baddeleyite-type HfO2, Br atom occupying an O lattice site (BrO), O sublattice position coordinated by 3 Hf atoms, mean separation 2.08 Å, total spin magnetization 0 μB (charge state +3), 1 μB (charge state +2) / HSE06 (remark: it has rearranged away from the named sites; a lower electronic state was found; one charge is never the lowest (negative U); such values missed their lab check) / Franck–Condon relaxation energy in charge state +3 after a vertical transition from charge state +2: 2.01 eV / Huang-Rhys parameter for charge state +3, from the relaxed geometry of charge state +2: 72 / effective phonon frequency ħΩ for charge state +3 in the +3/+2 configuration coordinate diagram: 25 meV / Franck–Condon relaxation energy in charge state +2 after a vertical transition from charge state +3: 2.95 eV / Huang-Rhys parameter for charge state +2, from the relaxed geometry of charge state +3: 130 / effective phonon frequency ħΩ for charge state +2 in the +3/+2 configuration coordinate diagram: 21 meV